formula, symmetry, case, method, remark, result, measured
NaN3 (sodium azide), #166, "(11-20)-oriented surface, 10.9-Å-thick slab", DFT-HSE06, -, theoretical VBM–CBM gap 5.2 eV, -
W2S2SeTe, P3m1, "Sb substituting for Te (site 1 of 2), 1 in 8", vdW-DF2, doubtful: it includes the strain energy of another functional's geometry, substitution energy E_sub 0.8 eV, -
Mn3Fe2Co2, #160, "(11-20)-oriented surface, 3.6-Å-thick slab", DFT-r2SCAN, -, total magnetic moment per atom 2.9 μB per atom, -
WMoS3Se, #187, "Ti_W (site 2 of 2), substituted fraction x = 1/6", r2SCAN+D3(BJ), doubtful, net μ_spin per cell 0.256 Bohr magnetons; maximum atom-resolved spin moment 0.065 Bohr magnetons, -
VCo2Si3, #160, -, PET-OMat-S (machine-learned potential), -, formation energy per atom -0.5 eV atom⁻¹, -
Sr3Al2Ge4, C2/m, "(110) surface, 11.8 Å film", optB88-vdW, -, theoretical VBM–CBM gap 0.0 eV, -
PdIn, #198, "(001)-oriented surface, 10.4-Å-thick slab", DFT-PBEsol, doubtful, average DOS within approximately ±0.2 eV of the Fermi level 0.345 states/eV per atom, -
Nb4W3Mo4, #12, "(110)-oriented surface, 13.3-Å-thick slab", DFT (LDA), -, E_vac − EF 4.2 eV, -
ordered Hf0.5Ti0.5Se2, #74, -, DFT-PBEsol, -, V/N 23 A^3/atom, -
In2Te5, C2/m, -, PET-MAD-S 1.6+D3(BJ) (machine-learned potential), -, formation energy per atom -0.3 eV atom⁻¹, In2Te5 (phase not stated): formation enthalpy -191.7 kJ/mol
Ta4GaTe2Se2S4, Imm2, -, MS1, -, formation energy per atom -0.8 eV atom⁻¹, -
DyIr2Si2, #139, -, DFT-HSE06, -, theoretical VBM–CBM gap 0.0 eV, -